[r2SCAN] Rb2LiTlCl6 in Fm-3m, lattice fixed to that of Cs2LiTlCl6: average nearest-neighbour interatomic distance = 2.824 Å, ⟨d⟩ from the Rb site to its 12 NNs = 3.691 Å
[r2SCAN] CuGaBr4 in I-4, lattice fixed to that of CuAlBr4: average nearest-neighbour interatomic distance = 2.370 Å, ⟨d⟩ from the Ga site to its 4 NNs = 2.355 Å
[r2SCAN] Hg2SSe in P-4m2, lattice fixed to that of Cd2SSe: average nearest-neighbour interatomic distance = 2.589 Å, ⟨d⟩ from the Hg site to its 4 NNs = 2.601 Å
[r2SCAN] chalcopyrite CdGeAs2 in I-42d, under +1.2% shear between [001] and [110]: average nearest-neighbour interatomic distance = 2.493 Å, minimum distance from Ge to its nearest neighbors = 2.440 Å, d_max from Ge to its first coordination shell = 2.452 Å
[r²SCAN+D3(BJ)] Pt4S3Se5 in P3m1, (0001) in-plane biaxial strain of +3%, no out-of-plane cell relaxation: average nearest-neighbour interatomic distance = 2.490 Å, minimum distance from S to its nearest neighbors = 2.459 Å, d_max from S to its first coordination shell = 2.460 Å
[r2SCAN] Ba2ZrGeO6 in Fm-3m, lattice fixed to that of Ba2ZrSnO6: average nearest-neighbour interatomic distance = 2.208 Å, ⟨d⟩ from the Ge site to its 6 NNs = 2.003 Å
[r2SCAN] LaCu2Ga3 in P6/mmm, (10-10) in-plane biaxial strain of +1.6%, no out-of-plane cell relaxation: average nearest-neighbour interatomic distance = 2.692 Å, minimum distance from Cu to its nearest neighbors = 2.592 Å, d_max from Cu to its first coordination shell = 2.619 Å
[HSE06] CaMnF6 in R-3m, lattice fixed to that of SrMnF6: average nearest-neighbour interatomic distance = 1.919 Å, ⟨d⟩ from the Ca site to its 12 NNs = 2.714 Å
[r2SCAN] GaAl3N4 in C2/m, -3% biaxial strain in the (001) plane, other dimensions held: average nearest-neighbour interatomic distance = 1.976 Å, minimum distance from N to its nearest neighbors = 1.961 Å, d_max from N to its first coordination shell = 2.061 Å
[r2SCAN] SrPb3Se4 in Cmmm, lattice fixed to that of SrPb3S4: average nearest-neighbour interatomic distance = 2.997 Å, ⟨d⟩ from the Se site to its 6 NNs = 2.999 Å
[HSE06] SrHSI in P6_3mc, lattice fixed to that of SrHSBr: average nearest-neighbour interatomic distance = 2.227 Å, ⟨d⟩ from the I site to its 6 NNs = 3.327 Å
[r2SCAN] NbPt in P2/m, lattice fixed to that of NbCu: average nearest-neighbour interatomic distance = 2.720 Å, ⟨d⟩ from the Pt site to its 12 NNs = 2.755 Å
[HSE06] delafossite LaCuO2 in R-3m, [11-20] axis strained by +3%, remaining dimensions unchanged: average nearest-neighbour interatomic distance = 1.973 Å, minimum distance from La to its nearest neighbors = 2.445 Å, d_max from La to its first coordination shell = 2.482 Å
[r2SCAN] TiSnO4 in Cmmm, lattice fixed to that of HfSnO4: average nearest-neighbour interatomic distance = 2.048 Å, ⟨d⟩ from the Ti site to its 6 NNs = 2.035 Å
[r2SCAN] LiIrSe2 in R-3m, on the lattice of LiIrS2: average nearest-neighbour interatomic distance = 2.495 Å, ⟨d⟩ from the Se site to its 6 NNs = 2.528 Å
[HSE06+D3] Y2O2BrI in P4mm, under +6.75% shear between [110] and [001]: average nearest-neighbour interatomic distance = 2.551 Å, minimum distance from O to its nearest neighbors = 2.220 Å, d_max from O to its first coordination shell = 2.224 Å
[r2SCAN] Ca2RhAgGa in Imm2, lattice fixed to that of Ca2RhCuGa: average nearest-neighbour interatomic distance = 2.707 Å, ⟨d⟩ from the Ag site to its 10 NNs = 2.898 Å
[r2SCAN] TaRu5 in P4/mmm, on the lattice of TaCu5: average nearest-neighbour interatomic distance = 2.541 Å, ⟨d⟩ from the Ru site to its 12 NNs = 2.611 Å
[r2SCAN] Al3PAs2 in P6_3mc, [1-100] axis strained by -3%, remaining dimensions unchanged: average nearest-neighbour interatomic distance = 2.385 Å, minimum distance from As to its nearest neighbors = 2.404 Å, d_max from As to its first coordination shell = 2.449 Å
[r2SCAN] Ca2Os2Ge2C in C2/m, under +2.4% shear between [010] and [001]: average nearest-neighbour interatomic distance = 2.267 Å, minimum distance from Os to its nearest neighbors = 1.867 Å, d_max from Os to its first coordination shell = 1.867 Å
[r2SCAN] TaVGa2 in Amm2, +1.6% biaxial strain in the (001) plane, other dimensions held: average nearest-neighbour interatomic distance = 2.509 Å, minimum distance from V to its nearest neighbors = 2.583 Å, d_max from V to its first coordination shell = 3.372 Å
[r2SCAN] Ti5MoCo4 in P4/mmm, (110) in-plane biaxial strain of +1.5%, no out-of-plane cell relaxation: average nearest-neighbour interatomic distance = 2.588 Å, minimum distance from Co to its nearest neighbors = 2.542 Å, d_max from Co to its first coordination shell = 3.170 Å
[r2SCAN] ZrNbGe2Sb2 in P4mm, (001) in-plane biaxial strain of -3%, no out-of-plane cell relaxation: average nearest-neighbour interatomic distance = 2.744 Å, minimum distance from Ge to its nearest neighbors = 2.588 Å, d_max from Ge to its first coordination shell = 2.823 Å
[r2SCAN] Hg4SeTe3 in Amm2, lattice fixed to that of Cd4SeTe3: average nearest-neighbour interatomic distance = 2.753 Å, ⟨d⟩ from the Hg site to its 4 NNs = 2.795 Å
[r2SCAN] In3B2As5 in Imm2: average nearest-neighbour interatomic distance = 2.273 Å, cell length a = 3.869 Å, length of lattice vector b = 19.40 Å, c lattice constant = 5.774 Å, ⟨d⟩ from the In site to its 4 NNs = 2.611 Å
[r2SCAN] In2Ga3P2Sb3 in R3m, lattice fixed to that of In2Ga3P2As3: average nearest-neighbour interatomic distance = 2.432 Å, ⟨d⟩ from the Sb site to its 4 NNs = 2.556 Å
[HSE06] Zn2STe in R3m, under +3.6% shear between [0001] and [1-100]: average nearest-neighbour interatomic distance = 2.445 Å, minimum distance from S to its nearest neighbors = 2.338 Å, d_max from S to its first coordination shell = 2.464 Å
[r2SCAN] HfNb2Au9 in P-3m1 (remark: doubtful: two programs disagree under PBEsol): average nearest-neighbour interatomic distance = 2.924 Å, c lattice constant = 7.173 Å
[r2SCAN] MgZn2In2O6 in R3m, +2% biaxial strain in the (11-20) plane, other dimensions held: average nearest-neighbour interatomic distance = 2.024 Å, minimum distance from O to its nearest neighbors = 1.960 Å, d_max from O to its first coordination shell = 2.263 Å
[r2SCAN] WInO4 in P2_1/c, [100] axis strained by -3.6%, remaining dimensions unchanged: average nearest-neighbour interatomic distance = 1.952 Å, minimum distance from O to its nearest neighbors = 1.907 Å, d_max from O to its first coordination shell = 2.149 Å
[r2SCAN] SnGe7C2 in I-4m2, (100) in-plane biaxial strain of +2%, no out-of-plane cell relaxation: average nearest-neighbour interatomic distance = 2.284 Å, minimum distance from Sn to its nearest neighbors = 2.634 Å, d_max from Sn to its first coordination shell = 2.636 Å
[r²SCAN+D3(BJ)] As5P3 in P3m1, +3% uniaxial strain along [11-20], other dimensions held: average nearest-neighbour interatomic distance = 2.389 Å, minimum distance from As to its nearest neighbors = 2.368 Å, d_max from As to its first coordination shell = 2.494 Å